Calculated properties

| Crystal | Space group | Case | Functional | Remark | Result |
|---|---|---|---|---|---|
| Sc₂Se₂Te | R-3m, #166 | - | LDA | - | conduction-band effective mass 0.74 m₀ |
| SrMn2O4 | Pnma | - | PBE+U | - | lattice parameter a 9.497 Å; b-axis lattice constant 3.227 Å; lattice constant c 10.88 Å |
| GaInSe₃ | P6₃/mmc, #194 | - | PBE | doubtful: it includes the strain energy of another functional's geometry | ΔEf -0.35 eV per atom |
| CrMnV2O8 | C2/m | - | PBE+U | - | ΔEf -2.25 eV per atom |
| PbSnSbBi | R3m, #160 | - | PBE | - | cell volume per atom 34.7 Å3/atom |
| Hf₂CSi | R-3m, #166 | at 4 GPa | PBE | - | cell volume per atom 15.3 Å3/atom |
| LiBiO2 | P4mm | - | PBE+D3(BJ) | doubtful: the cell is unstable against strain in DFT | elastic stiffness constant C11 114.7 GPa; elastic stiffness constant C12 124.0 GPa; elastic stiffness constant C13 13.39 GPa; elastic stiffness constant C33 50.66 GPa; elastic stiffness constant C44 7.60 GPa |
| Ni₃IrSi₈ | R-3m, #166 | -1.2% equibiaxial strain in (0001) | PBE | - | lattice parameter a 3.862 Å; lattice constant c 38.52 Å; mass density 5.938 g cm⁻³; mean nearest-neighbour distance 2.361 Å; shortest Ir nearest-neighbour distance 2.421 Å; longest Ir bond length in the first coordination shell 2.484 Å |
| InAl₅N₆ | P31m, #157 | +1.5% equibiaxial strain in (0001) | PBE | - | strain component in the direction normal to (0001) -0.850 % |
| ordered Cd₀.₅Hg₀.₅S | R3m, #160 | uniaxially strained by -0.5% along [11-20] | Stillinger-Weber (force field) | - | softest optical mode frequency at q = 0 (negative if unstable) 74.35 cm-1 |
| AlAuI₄ | R-3m, #166 | - | PBE+D3(BJ) | - | cell volume per atom 31.0 Å3/atom |
| cobalt monoaluminide | P-6m2, #187 | - | PET-OMat-S (machine-learned potential) | - | cell volume per atom 12.3 Å3/atom |
| hafnium germanate | Cmmm, #65 | - | PBEsol | - | static dielectric constant 20.4 |
| Co₃CdO₄ | Pm, #6 | - | MACE-MPA-0 (machine-learned potential) | not the ground state | cell volume per atom 13.3 Å3/atom |
| cubic perovskite cesium tribromogermanate | - | - | LAK | - | cell volume per atom 35.1 Å3/atom |
| NiMo₆S₈ | R-3, #148 | at 4 GPa | PBEsol | - | cell volume per atom 16.3 Å3/atom |